DFT results

compound; theory; result
cuprite Cu2O (111)/hexagonal perovskite Ba5Nb4O15 (0001) heterojunction; r2SCAN+rVV10 with HSE06 band edges; "valence offset (film less substrate) 2.59 eV; conduction offset (film less substrate) 0.436 eV"
tetragonal AgTcO4 (001)/cubic HfO2 (110) heterojunction; r2SCAN+rVV10 with HSE06 band edges; "valence offset (film less substrate) -0.588 eV; conduction offset (film less substrate) -3.50 eV"
tetragonal Hf2Si (001) with a cubic HfN (100) overlayer; r2SCAN+rVV10; "work of separation 3.46 J/m²; shortest distance across 2.22 Å; contact potential -2.13 eV"
P-3m1 HfS2(0001) on P-6m2 InSe(0001); r2SCAN+rVV10 with HSE06 band edges; "valence offset (film less substrate) -0.888 eV; conduction offset (film less substrate) -0.144 eV"